First-principles data

compound & system & theory & remark & result \\
\hline
gaseous Zr(MeCp)2Me & name: methylbis(methylcyclopentadienyl)zirconium & ωB97M-V//ωB97X-D3(BJ) & - & Zr 4d character of the orbital vacated on vertical ionization 75 %; C 2p character of the orbital vacated on vertical ionization 12 %; Zr 5s character of the orbital vacated on vertical ionization 10 %; root-mean-square (RMS) radius of the orbital from which the electron is removed in vertical ionization 1.7 Å \\
gaseous ZrF2(NH2) & name: amidodifluorozirconium & ωB97M-V//ωB97X-D3(BJ) & - & Zr 4d character of the orbital vacated on vertical ionization 62 %; Zr 5s character of the orbital vacated on vertical ionization 34 %; root-mean-square (RMS) radius of the orbital from which the electron is removed in vertical ionization 1.6 Å \\
gaseous Zr(SH) & name: (sulfanyl)zirconium & ωB97M-V//ωB97X-D3(BJ) & a ground state's spin is unsure & Zr 4d character of the orbital vacated on vertical ionization 66 %; Zr 5s character of the orbital vacated on vertical ionization 26 %; share of the vertical-ionization hole orbital not accounted for by the isolated atoms' occupied shells 5 %; root-mean-square (RMS) radius of the orbital from which the electron is removed in vertical ionization 1.7 Å \\
gaseous Zr(NEtMe)2 & name: bis(ethylmethylamido)zirconium & ωB97M-V//ωB97X-D3(BJ) & a ground state's spin is unsure; spin-contaminated & Zr 4d character of the orbital vacated on vertical ionization 47 %; Zr 5s character of the orbital vacated on vertical ionization 44 %; share of the vertical-ionization hole orbital not accounted for by the isolated atoms' occupied shells 4 %; root-mean-square (RMS) radius of the orbital from which the electron is removed in vertical ionization 1.9 Å \\